Calculated properties

Formula	Case	Theory	Remark	Standard Gibbs free energy change at 25 °C [kJ/mol]
the aqueous conversion of [Zr(C5H7O2)2(OH)2] (distorted octahedral, singlet, ligand bound by 4 carbonyl O) to [Zr(C5H7O2)2(OH)2(H2O)] (pentagonal bipyramidal, singlet, ligand bound by 4 carbonyl O)	balanced by liquid water; ligand, in any protonation state: acetylacetonate	r2SCAN-D4/SMD//B3LYP-D4 with no outer waters	not checked against measurements	15.6
the aqueous conversion of [Sn(NO3)2(H2O)2] (roughly pentagonal pyramidal, singlet, ligand bound by 4 O) to [Sn(NO3)2(H2O)3] (square pyramidal, singlet, ligand bound by 2 O)	balanced by liquid water; ligand, in any protonation state: nitrate	LC-ωPBE-D3(BJ)/SMD//B3LYP-D4 with no outer waters	not checked against measurements	8.9
aqueous conversion of [Hf(C9H6NO)(OH)3(H2O)] (distorted octahedral, singlet, ligand bound by 1 phenolic O and 1 ring N) to [Hf(C9H7NO)(OH)4(H2O)] (octahedral, singlet, ligand bound by 1 phenolic O, protonated at ring N)	balanced by liquid water; ligand, in any protonation state: 8-hydroxyquinolinate	PBE0-D3(BJ)/SMD//B3LYP-D4 with no outer waters	not checked against measurements	24.3
aqueous conversion of [La(C3H2O4)2(H2O)7]⁻ (tricapped trigonal prismatic, singlet, ligand bound by 2 carboxyl O) to [La(C3H2O4)2(H2O)4]⁻ (dodecahedral, singlet, ligand bound by 4 carboxyl O)	balanced by liquid water; ligand, in any protonation state: malonate	LC-ωPBE-D3(BJ)/SMD//B3LYP-D4 with no outer waters	not checked against measurements	-26.0
the aqueous conversion of [Hf(C2O4)2(OH)2(H2O)]²⁻ (pentagonal bipyramidal, singlet, ligand bound by 4 carboxyl O) to [Hf(C2O4)2(OH)2(H2O)2]²⁻ (dodecahedral, singlet, ligand bound by 4 carboxyl O)	balanced by liquid water; ligand, in any protonation state: oxalate	PBE0-D3(BJ)/SMD//B3LYP-D4 with no outer waters	not checked against measurements	31.9
aqueous conversion of [AsO(C6H4O2)]⁻ (trigonal pyramidal, singlet, ligand bound by 2 phenolic O) to [AsO(C6H5O2)(OH)]⁻ (trigonal pyramidal, singlet, ligand bound by 1 phenolic O, protonated at phenolic O)	balanced by liquid water; ligand, in any protonation state: catecholate	ωB97M-V/SMD//B3LYP-D4 with no outer waters	not checked against measurements	14.2
aqueous conversion of [Mo(C2O4)(OH)2(H2O)2] (distorted octahedral, triplet, ligand bound by 2 carboxyl O) to [MoO(C2O4)(H2O)3] (octahedral, singlet, ligand bound by 2 carboxyl O)	balanced by liquid water; ligand, in any protonation state: oxalate	PBE0-D3(BJ)/SMD//B3LYP-D4 with no outer waters	not checked against measurements	15.2
aqueous conversion of [TiO(C9H7NO)(H2O)4]²⁺ (octahedral, singlet, ligand bound by 1 phenolic O, protonated at ring N) to [Ti(C9H7NO)(OH)2(H2O)3]²⁺ (octahedral, singlet, ligand bound by 1 phenolic O, protonated at ring N)	balanced by liquid water; ligand, in any protonation state: 8-hydroxyquinolinate	ωB97M-V/SMD//B3LYP-D4 with 12 explicit outer waters and a learned potential's vibrations	not checked against measurements; unsure by about 10 kJ/mol	8.0
aqueous conversion of [CrO3(C2H4O2)] (tetrahedral, singlet, ligand bound by 1 carboxyl O, protonated at carboxyl O) to [CrO2(C2H3O2)(OH)] (tetrahedral, singlet, ligand bound by 1 carboxyl O)	balanced by liquid water; ligand, in any protonation state: acetate	PBE0-D3(BJ)/SMD//B3LYP-D4 with no outer waters	not checked against measurements	4.7
aqueous conversion of [MoO3(C6H5O)(OH)]²⁻ (distorted trigonal bipyramidal, singlet, ligand bound by 1 phenolic O) to [MoO3(C6H5O)(OH)]²⁻ (trigonal bipyramidal, singlet, ligand bound by 1 phenolic O)	ligand, in any protonation state: phenolate	r2SCAN-D4/SMD//B3LYP-D4 with no outer waters	not checked against measurements	16.4
aqueous conversion of [Zr(C8H4O4)(OH)2(H2O)3] (capped octahedral, singlet, ligand bound by 2 carboxyl O) to [Zr(C8H5O4)(OH)3(H2O)2] (octahedral, singlet, ligand bound by 1 carboxyl O, protonated at carboxyl O)	balanced by liquid water; ligand, in any protonation state: phthalate	LC-ωPBE-D3(BJ)/SMD//B3LYP-D4 with no outer waters	not checked against measurements	3.5
the aqueous conversion of [In(C6H18N4)(H2O)2]³⁺ (distorted octahedral, singlet, ligand bound by 4 amine N) to [In(C6H19N4)(OH)(H2O)2]³⁺ (octahedral, singlet, ligand bound by 3 amine N, protonated at amine N)	balanced by liquid water; ligand, in any protonation state: triethylenetetramine	LC-ωPBE-D3(BJ)/SMD//B3LYP-D4 with no outer waters	not checked against measurements	12.6
aqueous conversion of [Cd(C2HO4)(H2O)5]⁺ (octahedral, singlet, ligand bound by 1 carboxyl O, protonated at carboxyl O) to [Cd(C2HO4)(H2O)4]⁺ (octahedral, singlet, ligand bound by 2 carboxyl O, protonated at carboxyl O)	balanced by liquid water; ligand, in any protonation state: oxalate	PBE0-D3(BJ)/SMD//B3LYP-D4 with no outer waters	not checked against measurements	-2.5
aqueous conversion of [Mo(C4H3O6)(OH)(H2O)2] (octahedral, triplet, ligand bound by 1 alcohol O and 2 carboxyl O, protonated at alcohol O) to [Mo(C4H4O6)(OH)2(H2O)] (octahedral, triplet, ligand bound by 1 alcohol OH and 2 carboxyl O, protonated at alcohol O and coordinated alcohol O)	balanced by liquid water; ligand, in any protonation state: L-tartrate	r2SCAN-D4/SMD//B3LYP-D4 with no outer waters	not checked against measurements	12.9
aqueous conversion of [Sr(NO3)(OH)(H2O)6] (distorted dodecahedral, singlet, ligand bound by 1 O) to [Sr(NO3)(OH)(H2O)5] (capped trigonal prismatic, singlet, ligand bound by 1 O)	balanced by liquid water; ligand, in any protonation state: nitrate	LC-ωPBE-D3(BJ)/SMD//B3LYP-D4 with no outer waters	not checked against measurements	-18.9
aqueous conversion of [TaO(C7H4O3)(OH)2(H2O)]⁻ (distorted octahedral, singlet, ligand bound by 1 carboxyl O and 1 phenolic O) to [Ta(C7H4O3)(OH)4]⁻ (octahedral, singlet, ligand bound by 1 carboxyl O and 1 phenolic O)	balanced by liquid water; ligand, in any protonation state: salicylate	PBE0-D3(BJ)/SMD//B3LYP-D4 with no outer waters	not checked against measurements	-0.2
aqueous conversion of [Ge(H2PO4)2(OH)3(H2O)]⁻ (octahedral, singlet, ligand bound by 2 phosphoryl O, protonated at phosphoryl O ×4) to [Ge(HPO4)(H2PO4)(OH)2]⁻ (tetrahedral, singlet, ligand bound by 2 phosphoryl O, protonated at phosphoryl O ×3)	balanced by liquid water; ligand, in any protonation state: phosphate	ωB97M-V/SMD//B3LYP-D4 with 12 explicit outer waters and a learned potential's vibrations	not checked against measurements; unsure by about 10 kJ/mol	34.0
aqueous conversion of [Ce(H2PO4)3(H2O)6] (tricapped trigonal prismatic, doublet, ligand bound by 3 phosphoryl O, protonated at phosphoryl O ×6) to [Ce(H2PO4)3(H2O)5] (square antiprismatic, doublet, ligand bound by 3 phosphoryl O, protonated at phosphoryl O ×6)	balanced by liquid water; ligand, in any protonation state: phosphate	LC-ωPBE-D3(BJ)/SMD//B3LYP-D4 with no outer waters	not checked against measurements	7.3
aqueous conversion of [Fe(C2H3O2)3(H2O)3] (octahedral, sextet, ligand bound by 3 carboxyl O) to [Fe(C2H3O2)3(H2O)2] (pentagonal bipyramidal, sextet, ligand bound by 5 carboxyl O)	balanced by liquid water; ligand, in any protonation state: acetate	LC-ωPBE-D3(BJ)/SMD//B3LYP-D4 with no outer waters	not checked against measurements	11.7
aqueous conversion of [Fe(C3H4N2)2(OH)(H2O)3]²⁺ (octahedral, sextet, ligand bound by 2 ring N, protonated at ring N ×2) to [Fe(C3H4N2)2(OH)(H2O)2]²⁺ (trigonal bipyramidal, sextet, ligand bound by 2 ring N, protonated at ring N ×2)	balanced by liquid water; ligand, in any protonation state: imidazole	PBE0-D3(BJ)/SMD//B3LYP-D4 with no outer waters	not checked against measurements	11.4